Relaxed structures from a DFT study of interstitial H near the interface of Al2O3 on Ge(001)

They can include metastable forms and reference structures, such as a clean host or a free molecule. Learned potentials proposed many of the starting structures, and made any amorphous part.

A periodic cell (Al52Ge96H5O90, charge -1), relaxed in r2SCAN:
243
Lattice="11.3521 0 0 0 11.3521 0 0.9681 0.4424 29.8057" pbc="T T T"
O 8.519 8.778 0.072
Ge 5.031 10.61 0.415
Ge 2.064 1.978 0.51
Ge 4.399 4.253 0.475
Ge 7.48 1.453 0.683
Ge 10.601 4.923 0.735
Ge 1.084 6.579 0.815
Ge 7.466 7.477 0.841
Ge 9.877 9.738 0.877
Ge 3.367 0.364 1.878
Ge 5.987 2.978 1.911
Ge 0.308 3.072 1.903
Ge 3.092 5.78 1.948
Ge 5.844 8.847 1.973
Ge 8.863 5.901 2.105
Ge 0.253 8.518 2.07
Ge 8.785 0.108 2.184
Ge 1.771 10.185 3.203
Ge 4.481 7.307 3.322
Ge 10.297 1.607 3.377
Ge 7.351 4.461 3.36
Ge 4.648 1.643 3.491
Ge 1.771 4.35 3.454
Ge 7.349 10.049 3.539
Ge 10.205 7.28 3.622
Ge 3.103 8.754 4.734
Ge 0.387 0.2 4.764
Ge 8.819 3.037 4.766
Ge 5.957 5.918 4.768
Ge 6.002 0.19 4.901
Ge 3.183 3.003 4.897
Ge 0.338 5.803 4.866
Ge 8.796 8.707 4.972
Ge 10.232 4.421 6.247
Ge 4.579 4.501 6.237
Ge 1.723 7.333 6.202
Ge 4.538 10.116 6.233
Ge 10.282 10.178 6.238
Ge 1.752 1.587 6.282
Ge 7.438 1.635 6.252
Ge 7.367 7.262 6.3
Ge 6.005 3.069 7.642
Ge 3.157 5.938 7.618
Ge 0.312 8.722 7.646
Ge 3.167 0.173 7.686
Ge 8.87 0.237 7.662
Ge 0.308 3.032 7.668
Ge 8.833 5.851 7.677
Ge 5.971 8.731 7.673
Ge 1.733 4.529 9.032
Ge 4.592 1.639 9.07
Ge 10.263 1.63 9.111
Ge 7.429 4.438 9.093
Ge 4.564 7.315 9.078
Ge 10.254 7.301 9.087
Ge 1.732 10.12 9.075
Ge 7.438 10.156 9.065
Ge 3.121 3.077 10.422
Ge 6.014 5.901 10.447
Ge 0.349 0.214 10.481
Ge 6.048 0.247 10.49
Ge 8.838 3.037 10.53
Ge 11.692 5.908 10.529
Ge 3.138 8.715 10.488
Ge 8.861 8.743 10.501
Ge 4.572 4.488 11.812
Ge 4.544 10.199 11.823
Ge 1.713 1.69 11.884
Ge 10.277 4.444 11.934
Ge 7.413 7.307 11.882
Ge 10.308 10.17 11.913
Ge 7.456 1.63 11.999
Ge 1.723 7.376 11.985
Ge 3.122 0.248 13.235
Ge 5.947 8.759 13.196
Ge 5.971 3.136 13.289
Ge 3.185 5.866 13.267
Ge 8.86 5.887 13.301
Ge 8.968 0.21 13.398
Ge 11.567 2.923 13.414
Ge 11.764 8.914 13.438
Ge 4.649 1.573 14.643
Ge 1.799 4.364 14.621
Ge 4.66 7.26 14.63
Ge 7.381 10.129 14.587
Ge 10.256 7.393 14.663
Ge 7.547 4.341 14.759
Ge 2.047 10.173 14.937
Ge 10.18 1.608 15.137
H 3.859 8.066 15.637
Ge 11.639 5.788 15.827
Ge 6.419 0.538 15.914
Ge 6.329 6.051 15.939
Ge 8.575 8.592 16.018
Ge 3.106 2.837 16.074
Ge 8.011 2.431 16.328
Ge 0.683 0.399 16.473
O 7.497 7.241 16.684
H 10.794 4.961 16.824
O 1.331 6.776 16.976
O 1.767 1.931 17.064
Ge 1.718 8.75 17.113
H 5.891 11.513 17.288
O 6.381 3.13 17.366
O 9.069 9.489 17.419
O 3.565 3.556 17.649
O 3.39 8.942 17.637
O 5.761 5.838 17.667
O 8.696 2.275 18.064
O 11.71 11.046 18.075
O 6.401 9.119 18.182
Al 5.237 4.212 18.358
Al 6.555 7.311 18.506
Al 1.822 3.057 18.573
Al 0.845 6.582 18.659
Al 4.709 9.117 18.698
Al 7.023 2.383 18.943
O 1.576 4.957 18.912
O 11.402 2.929 19.038
O 1.067 8.332 18.961
Al 8.257 9.328 18.982
O 5.734 1.268 19.226
O 10.668 6.098 19.434
O 8.075 7.534 19.401
Al 11.527 9.863 19.391
Al 9.833 2.133 19.527
O 5.047 7.63 19.596
O 6.603 3.924 19.737
O 4.348 4.75 19.817
O 9.984 9.116 19.88
O 4.416 10.359 19.94
Al 11.204 4.446 20.096
O 7.642 10.605 20.052
O 2.497 2.929 20.229
Al 5.972 11.273 20.207
O 8.071 1.82 20.337
Al 9.696 7.38 20.342
Al 2.694 4.835 20.354
O 10.227 0.584 20.549
O 9.748 3.644 20.709
O 1.309 10.626 20.7
O 2.874 6.545 21.029
Al 5.598 4.389 21.124
Al 3.062 10.434 21.098
Al 4.477 7.442 21.258
O 1.049 4.856 21.371
Al 8.484 11.609 21.353
Al 8.352 3.062 21.59
Al 11.581 0.396 21.669
O 5.596 6.08 21.732
O 11.162 7.328 21.731
O 8.74 6.937 21.841
Al 2.698 2.337 21.884
O 3.414 0.603 22.034
Al 1.367 6.519 21.968
O 3.473 8.938 22.005
O 6.24 11.496 21.991
O 4.533 3.275 22.062
O 6.217 8.475 22.123
O 0.934 1.852 22.323
O 7.235 4.174 22.343
Al 7.027 6.938 22.296
O 8.777 1.62 22.571
O 8.471 10.293 22.686
Al 4.887 0.564 23.067
Al 10.018 7.073 23.062
Al 6.735 9.827 23.119
O 11.244 10.85 23.169
O 2.555 3.197 23.507
O 1.744 6.643 23.613
Al 4.275 3.429 23.814
Al 3.829 9.028 23.761
O 5.086 10.34 23.867
O 7.367 6.407 23.965
Al 9.729 10.215 23.983
Al 0.87 2.66 24.053
Al 7.093 4.548 24.103
O 10.374 5.758 24.233
O 9.986 8.424 24.184
O 4.822 1.8 24.31
Al 8.844 1.8 24.28
O 10.274 2.86 24.422
O 4.428 7.566 24.386
O 5.287 4.738 24.531
O 7.359 2.73 24.584
O 2.566 9.989 24.635
Al 1.025 10.883 24.571
Al 12.119 5.892 24.742
O 7.127 9.091 24.845
O 9.01 11.54 25.004
O 1.295 1.204 25.058
O 0.853 4.204 25.183
Al 9.923 4.367 25.39
Al 4.898 6.314 25.44
Al 7.638 7.439 25.381
O 11.199 10.037 25.597
O 8.147 4.686 25.673
Al 10.71 8.233 25.954
Al 5.168 1.448 26.055
O 12.007 6.957 26.147
O 6.569 11.708 26.183
Al 7.295 3.218 26.342
Al 6.416 9.95 26.283
O 3.713 0.558 26.447
O 9.038 7.621 26.423
Al 3.232 10.126 26.362
O 6.335 6.861 26.474
O 2.757 3.078 26.652
O 3.761 5.86 26.715
Al 8.385 11.658 26.748
Al 2.117 1.422 26.762
O 5.646 2.956 26.822
O 8.5 2.125 26.93
O 4.868 9.579 26.95
Al 0.901 3.817 26.963
O 10.44 4.031 27.046
O 2.748 8.487 26.952
O 1.689 10.953 27.224
Al 2.14 6.816 27.272
O 7.91 9.942 27.333
O 11.931 2.146 27.492
Al 11.263 10.551 27.452
Al 3.457 4.332 27.61
O 9.979 11.722 27.582
O 10.715 8.881 27.67
Al 10.135 2.256 27.773
O 1.766 5.071 27.859
Al 8.983 8.656 27.965
Al 6.406 6.816 28.283
Al 3.883 8.6 28.423
O 6.253 5.178 28.861
O 8.006 7.454 28.914
H 5.545 10.559 28.874
O 2.617 1.36 28.98
O 2.56 7.311 28.966
Al 2.14 11.039 28.997
O 5.256 7.786 29.06
H 10.985 5.109 29.165
O 3.96 3.785 29.348
O 11.774 10.797 29.299
O 9.623 2.608 29.431
O 3.301 9.911 29.436
O 7.331 0.778 29.643

A periodic cell (Al52Ge96H5O90, net moment 1 μB), relaxed in r2SCAN:
243
Lattice="11.3521 0 0 0 11.3521 0 0.9681 0.4424 29.8057" pbc="T T T"
O 8.524 8.756 0.08
Ge 5.018 10.585 0.401
Ge 2.063 1.962 0.511
Ge 4.398 4.236 0.477
Ge 7.48 1.432 0.674
Ge 10.593 4.889 0.709
Ge 1.075 6.549 0.803
Ge 7.462 7.454 0.826
Ge 9.881 9.717 0.867
Ge 3.358 0.329 1.878
Ge 5.978 2.944 1.909
Ge 0.297 3.046 1.895
Ge 3.078 5.75 1.947
Ge 5.83 8.813 1.956
Ge 8.85 5.862 2.084
Ge 0.244 8.481 2.064
Ge 8.775 0.075 2.178
Ge 1.76 10.138 3.2
Ge 4.471 7.273 3.312
Ge 10.287 1.571 3.367
Ge 1.755 4.316 3.447
Ge 7.342 4.424 3.352
Ge 4.636 1.606 3.486
Ge 7.332 10.013 3.523
Ge 10.183 7.239 3.604
Ge 3.09 8.704 4.741
Ge 0.368 0.153 4.756
Ge 8.807 2.994 4.763
Ge 5.938 5.873 4.761
Ge 5.983 0.144 4.895
Ge 3.161 2.959 4.889
Ge 0.308 5.755 4.853
Ge 8.771 8.66 4.956
Ge 7.422 1.583 6.242
Ge 4.56 4.448 6.228
Ge 10.215 4.371 6.248
Ge 1.698 7.263 6.194
Ge 4.521 10.071 6.231
Ge 10.258 10.122 6.224
Ge 1.735 1.534 6.272
Ge 7.346 7.214 6.289
Ge 5.983 3.012 7.635
Ge 3.115 5.854 7.624
Ge 0.294 8.666 7.633
Ge 3.145 0.125 7.688
Ge 8.843 0.174 7.657
Ge 0.284 2.963 7.665
Ge 8.805 5.799 7.67
Ge 5.937 8.668 7.668
Ge 4.573 1.585 9.072
Ge 10.236 1.562 9.103
Ge 1.711 4.419 9.059
Ge 7.396 4.385 9.082
Ge 10.24 7.239 9.066
Ge 4.505 7.257 9.054
Ge 1.708 10.064 9.065
Ge 7.398 10.097 9.055
Ge 5.931 5.826 10.417
Ge 6.01 0.187 10.501
Ge 3.113 2.983 10.49
Ge 8.806 2.967 10.512
Ge 11.66 5.83 10.517
Ge 3.1 8.655 10.493
Ge 8.828 8.677 10.469
Ge 11.674 11.493 10.487
Ge 7.34 7.242 11.79
Ge 4.522 10.112 11.836
Ge 1.706 1.548 11.94
Ge 4.536 4.438 11.861
Ge 10.254 4.353 11.909
Ge 10.264 10.098 11.894
Ge 7.434 1.569 11.991
Ge 1.712 7.27 11.965
Ge 8.738 5.797 13.178
Ge 5.981 8.718 13.191
Ge 5.926 3.038 13.309
Ge 3.169 5.836 13.341
Ge 11.614 2.907 13.42
Ge 11.63 8.716 13.386
Ge 3.13 11.469 13.354
Ge 8.959 11.523 13.397
Ge 10.1 7.216 14.572
Ge 4.612 7.351 14.647
Ge 7.402 10.091 14.607
Ge 4.628 1.501 14.726
Ge 7.464 4.343 14.722
Ge 1.741 4.385 14.719
Ge 1.722 10.12 14.869
Ge 10.192 1.619 15.068
Ge 11.297 5.591 15.849
Ge 6.423 0.464 15.968
Ge 6.288 6.094 15.962
Ge 8.614 8.553 16.021
Ge 3.079 2.82 16.094
Ge 3.123 8.584 16.149
Ge 7.866 2.475 16.392
H 10.42 4.524 16.539
Ge 0.628 0.405 16.578
O 7.481 7.254 16.685
O 11.791 6.845 16.945
H 2.446 7.432 16.861
O 1.758 1.911 17.094
O 3.912 9.638 17.286
O 6.374 3.143 17.354
O 9.152 9.469 17.378
H 5.963 11.556 17.389
O 3.58 3.558 17.636
O 5.77 5.862 17.681
O 8.689 2.305 18.052
O 11.751 10.955 18.082
O 6.572 9.184 18.223
Al 5.225 4.245 18.373
Al 6.602 7.365 18.534
Al 1.805 3.149 18.581
Al 0.773 6.688 18.612
Al 4.874 9.303 18.661
O 1.62 5.059 18.824
Al 7.043 2.413 18.985
O 11.388 3.015 19.024
Al 8.365 9.36 18.988
O 5.789 1.258 19.198
O 1.279 8.236 19.176
O 8.119 7.561 19.425
Al 11.723 9.702 19.368
O 10.643 6.113 19.48
O 5.01 7.737 19.488
Al 9.848 2.192 19.562
O 6.577 3.955 19.704
O 4.346 4.799 19.804
O 10.074 9.125 19.839
O 4.502 10.416 19.976
Al 11.183 4.521 20.118
O 7.729 10.649 20.071
O 2.493 3.003 20.216
Al 2.687 4.933 20.318
Al 6.058 11.317 20.253
O 8.087 1.88 20.36
Al 9.743 7.411 20.373
O 10.25 0.671 20.568
O 1.368 10.665 20.683
O 9.764 3.677 20.75
Al 5.604 4.442 21.116
O 2.95 6.569 21.084
Al 3.109 10.479 21.09
Al 4.5 7.508 21.193
O 1.072 4.943 21.328
Al 8.558 11.642 21.374
Al 11.625 0.411 21.641
Al 8.381 3.091 21.642
O 5.656 6.156 21.637
O 11.174 7.388 21.758
Al 2.714 2.391 21.865
Al 1.4 6.611 21.942
O 8.764 6.979 21.865
O 3.448 0.655 22.024
O 3.511 8.982 21.992
O 6.282 11.546 22.022
O 4.551 3.319 22.052
O 6.246 8.536 22.106
O 0.96 1.876 22.314
O 7.232 4.204 22.338
Al 7.052 6.997 22.288
O 8.797 1.646 22.597
O 8.507 10.323 22.7
Al 4.904 0.601 23.074
Al 10.043 7.104 23.079
Al 6.764 9.871 23.127
O 11.271 10.871 23.154
O 2.566 3.236 23.496
O 1.738 6.694 23.606
Al 3.856 9.055 23.746
Al 4.285 3.463 23.803
O 5.106 10.376 23.873
Al 0.89 2.68 24.043
O 7.355 6.436 23.961
Al 9.763 10.243 23.993
Al 7.099 4.581 24.101
O 10.384 5.781 24.246
O 9.998 8.449 24.205
O 4.828 1.838 24.316
Al 8.859 1.824 24.306
O 10.287 2.886 24.436
O 4.446 7.603 24.399
O 5.294 4.768 24.525
O 7.369 2.759 24.587
O 2.587 10.003 24.632
Al 1.049 10.899 24.552
Al 12.136 5.913 24.731
O 7.136 9.115 24.851
O 1.313 1.221 25.049
O 9.024 11.56 25.018
O 0.873 4.226 25.185
Al 9.934 4.396 25.399
Al 4.906 6.338 25.437
Al 7.641 7.46 25.38
O 11.218 10.065 25.589
O 8.154 4.714 25.678
Al 10.722 8.245 25.953
Al 5.169 1.474 26.057
O 12.02 6.966 26.153
O 6.573 11.732 26.193
Al 7.3 3.245 26.342
Al 6.418 9.972 26.282
O 3.723 0.566 26.447
O 9.044 7.629 26.423
Al 3.247 10.131 26.355
O 6.34 6.878 26.48
Al 2.123 1.426 26.747
O 2.769 3.08 26.652
O 3.776 5.869 26.717
O 5.647 2.986 26.831
Al 8.388 11.675 26.754
O 8.504 2.147 26.934
Al 0.918 3.827 26.959
O 2.762 8.497 26.963
O 4.879 9.596 26.974
O 10.455 4.047 27.056
O 1.698 10.959 27.226
Al 2.154 6.819 27.268
O 7.91 9.958 27.34
Al 11.265 10.571 27.436
O 11.94 2.154 27.49
Al 3.482 4.33 27.6
O 9.981 11.739 27.594
O 10.714 8.904 27.664
Al 10.144 2.272 27.77
O 1.789 5.07 27.869
Al 8.982 8.662 27.949
Al 6.398 6.821 28.282
Al 3.889 8.611 28.432
O 6.251 5.183 28.876
O 8.004 7.454 28.904
H 5.538 10.549 28.853
O 2.622 1.352 28.985
O 2.557 7.318 28.97
Al 2.142 11.032 28.992
H 10.973 5.066 29.143
O 5.253 7.785 29.081
O 11.777 10.796 29.305
O 9.623 2.607 29.44
O 3.966 3.766 29.361
O 3.3 9.911 29.464
O 7.322 0.758 29.651

A periodic cell (Al52Ge96H5O90, charge -1), relaxed in r2SCAN:
243
Lattice="11.3521 0 0 0 11.3521 0 0.9681 0.4424 29.8057" pbc="T T T"
O 8.525 8.755 0.071
Ge 5.016 10.591 0.412
Ge 2.058 1.965 0.516
Ge 4.395 4.241 0.487
Ge 7.475 1.436 0.683
Ge 10.588 4.896 0.724
Ge 1.073 6.553 0.814
Ge 7.459 7.457 0.829
Ge 9.878 9.72 0.872
Ge 3.35 0.332 1.886
Ge 5.971 2.946 1.917
Ge 0.288 3.044 1.901
Ge 3.071 5.75 1.96
Ge 5.825 8.815 1.961
Ge 8.84 5.865 2.093
Ge 0.234 8.484 2.074
Ge 8.768 0.076 2.183
Ge 1.748 10.14 3.215
Ge 4.465 7.275 3.322
Ge 10.276 1.572 3.379
Ge 7.33 4.427 3.364
Ge 4.627 1.609 3.497
Ge 1.745 4.313 3.458
Ge 7.325 10.013 3.532
Ge 10.173 7.241 3.615
Ge 3.081 8.702 4.749
Ge 0.354 0.155 4.771
Ge 8.791 2.993 4.773
Ge 5.925 5.874 4.774
Ge 5.972 0.142 4.901
Ge 3.149 2.957 4.9
Ge 0.295 5.755 4.861
Ge 8.759 8.659 4.967
Ge 4.544 4.448 6.243
Ge 1.687 7.26 6.204
Ge 4.504 10.075 6.241
Ge 10.242 10.123 6.239
Ge 1.72 1.537 6.289
Ge 7.405 1.581 6.256
Ge 10.198 4.372 6.257
Ge 7.331 7.217 6.303
Ge 5.962 3.006 7.646
Ge 3.091 5.843 7.639
Ge 0.285 8.666 7.638
Ge 3.128 0.124 7.701
Ge 8.823 0.172 7.672
Ge 0.263 2.965 7.676
Ge 8.789 5.798 7.679
Ge 5.918 8.671 7.675
Ge 4.548 1.584 9.095
Ge 10.221 1.559 9.117
Ge 1.684 4.41 9.088
Ge 7.379 4.379 9.089
Ge 10.232 7.24 9.069
Ge 4.48 7.257 9.057
Ge 1.689 10.065 9.083
Ge 7.371 10.099 9.074
Ge 5.901 5.82 10.404
Ge 5.982 0.188 10.525
Ge 3.067 2.951 10.521
Ge 8.787 2.963 10.518
Ge 11.641 5.837 10.536
Ge 3.084 8.654 10.5
Ge 8.825 8.679 10.46
Ge 11.652 11.489 10.501
Ge 7.34 7.228 11.753
Ge 4.496 4.436 11.852
Ge 10.232 4.35 11.92
Ge 4.484 10.117 11.869
Ge 10.235 10.101 11.91
Ge 1.673 1.502 12.011
Ge 7.41 1.577 12.009
Ge 1.669 7.309 11.987
Ge 6.006 8.716 13.133
Ge 8.684 5.774 13.16
Ge 5.887 3.053 13.297
Ge 3.119 5.837 13.315
Ge 11.568 2.891 13.441
Ge 11.638 8.781 13.429
Ge 8.938 11.527 13.405
Ge 3.068 11.38 13.452
Ge 10.067 7.226 14.495
Ge 4.702 7.254 14.553
Ge 7.371 10.093 14.607
Ge 4.604 1.497 14.702
Ge 7.445 4.302 14.742
Ge 1.727 4.377 14.709
Ge 10.158 1.596 15.126
Ge 1.782 9.973 15.105
H 3.956 8.271 15.422
Ge 11.234 5.564 15.752
Ge 6.423 0.515 15.947
Ge 6.306 6.057 15.958
Ge 8.604 8.542 15.99
Ge 3.082 2.826 16.082
Ge 7.998 2.433 16.328
H 10.351 4.489 16.423
Ge 0.63 0.407 16.503
O 7.476 7.248 16.694
O 11.654 6.799 16.909
O 1.746 1.938 17.073
Ge 2.556 8.301 17.073
H 5.915 11.517 17.331
O 6.406 3.164 17.358
O 9.152 9.447 17.362
O 3.578 3.56 17.637
O 5.753 5.874 17.68
O 3.601 9.609 17.655
O 8.722 2.311 18.058
O 11.665 11.061 18.072
O 6.551 9.2 18.195
Al 5.247 4.236 18.356
Al 0.718 6.641 18.544
Al 6.599 7.374 18.498
Al 1.819 3.131 18.555
Al 4.89 9.338 18.736
O 1.609 5.069 18.811
O 1.272 8.318 18.832
Al 7.067 2.436 18.945
O 11.408 3.017 19.035
Al 8.358 9.371 18.957
O 5.8 1.299 19.22
Al 11.698 9.786 19.287
O 8.114 7.585 19.42
Al 9.864 2.182 19.542
O 10.657 6.125 19.51
O 5.047 7.749 19.521
O 6.612 3.967 19.724
O 4.364 4.804 19.8
O 10.113 9.116 19.816
Al 11.198 4.506 20.124
O 4.588 10.435 20.077
O 7.752 10.649 20.072
O 2.506 3.01 20.203
O 8.102 1.867 20.347
Al 2.697 4.938 20.282
Al 6.105 11.374 20.276
Al 9.728 7.425 20.363
O 10.277 0.661 20.571
O 9.77 3.678 20.743
O 1.395 10.643 20.653
O 2.922 6.605 21.024
Al 5.614 4.447 21.111
Al 3.141 10.491 21.104
Al 4.503 7.508 21.2
O 1.093 4.924 21.33
Al 8.59 11.649 21.371
Al 11.657 0.402 21.633
Al 8.375 3.094 21.614
O 5.643 6.157 21.67
O 11.209 7.392 21.76
Al 2.731 2.408 21.858
O 8.777 6.991 21.863
O 3.46 0.668 22.039
Al 1.415 6.577 21.957
O 3.51 8.977 22.004
O 4.561 3.324 22.055
O 6.267 8.543 22.123
O 6.329 11.577 22.051
O 0.983 1.871 22.31
O 7.246 4.212 22.342
Al 7.059 7 22.293
O 8.815 1.66 22.587
O 8.54 10.325 22.696
Al 4.927 0.616 23.078
Al 10.062 7.11 23.072
Al 6.79 9.886 23.127
O 11.305 10.868 23.151
O 2.576 3.245 23.498
O 1.79 6.646 23.61
Al 4.295 3.47 23.806
Al 3.879 9.063 23.753
O 5.123 10.385 23.867
Al 0.905 2.678 24.044
O 7.375 6.44 23.962
Al 9.792 10.248 23.992
Al 7.113 4.584 24.101
O 10.406 5.784 24.237
O 10.021 8.452 24.201
O 4.838 1.847 24.323
Al 8.873 1.83 24.294
O 10.305 2.885 24.433
O 4.461 7.61 24.408
O 5.307 4.772 24.53
O 7.383 2.761 24.584
O 2.605 10.007 24.639
Al 1.071 10.906 24.559
Al 0.802 5.909 24.736
O 7.151 9.122 24.853
O 9.041 11.566 25.01
O 1.33 1.227 25.058
O 0.878 4.224 25.192
Al 9.953 4.395 25.394
Al 4.915 6.34 25.444
Al 7.651 7.465 25.382
O 11.229 10.072 25.587
O 8.173 4.714 25.672
Al 10.731 8.25 25.951
Al 5.184 1.477 26.062
O 12.033 6.976 26.145
O 6.587 11.733 26.188
Al 7.316 3.246 26.338
Al 6.432 9.974 26.285
O 9.056 7.634 26.421
Al 3.26 10.137 26.364
O 3.736 0.573 26.456
O 6.352 6.877 26.481
O 2.776 3.089 26.664
O 3.781 5.875 26.723
Al 8.402 11.677 26.747
Al 2.137 1.433 26.768
O 5.669 2.985 26.832
O 8.518 2.147 26.929
Al 0.922 3.829 26.966
O 2.769 8.502 26.968
O 4.89 9.596 26.967
O 10.46 4.049 27.055
O 1.707 10.963 27.229
Al 2.158 6.828 27.275
O 7.925 9.962 27.338
Al 11.276 10.574 27.441
O 11.946 2.159 27.498
Al 3.477 4.344 27.616
O 9.992 11.741 27.59
O 10.726 8.906 27.66
Al 10.149 2.274 27.777
O 1.785 5.082 27.868
Al 8.994 8.665 27.958
Al 6.404 6.821 28.286
Al 3.891 8.61 28.44
O 6.244 5.186 28.879
O 8.01 7.453 28.9
H 5.542 10.558 28.86
O 2.626 1.355 28.979
O 2.559 7.321 28.976
Al 2.146 11.035 29
O 5.26 7.79 29.076
H 10.977 5.078 29.153
O 11.78 10.797 29.307
O 9.619 2.606 29.44
O 3.96 3.774 29.363
O 3.307 9.915 29.462
O 7.32 0.762 29.652
